crystal & symmetry & method & result \\
\hline
NaLiHfO3 & No. 15 & DD-r2SCANH with spin-orbit coupling & smallest vertical gap relative to the band gap E_g, both from DD-r2SCANH 0.13 eV \\
SbSiTe3 & No. 148 & GGA-PBEsol & mean atomic volume 31.2 Å³ per atom \\
Ti6C4As & No. 194 & r²SCAN & mean atomic volume 12.1 Å³ per atom \\
Na3Nb12O31 & Pm & r²SCAN & total magnetic moment per atom 0.00 μ_B/atom \\
TlSc3N2 & No. 194 & HSE & calculated VBM–CBM gap 0.00 eV \\
Na2Ba3Pd & No. 65 & r²SCAN & calculated VBM–CBM gap 0.00 eV \\
Y2Ti2O5S2 (YTOS) & No. 139 & r²SCAN & ion-clamped dielectric constant (r²SCAN) 6.14 \\
Ra3Mo2O9 & No. 167 & HSE & calculated VBM–CBM gap 4.21 eV \\